Simulation summary

With r²SCAN on r²SCAN+rVV10 geometries, we obtain for a free-standing (101) film of 6 cation layers cut from rutile (P42/mnm) TiO2 (2×1 cell, with 2 × (O replaced by NH) on each face per 50 Å² cell) (remark: not checked against measurements; these methods wrongly put other TiO2 phases below rutile) an energy relative to the bulk rutile (P42/mnm) phase and free NH3 and H2O at 0 K of 405.2 meV per cation.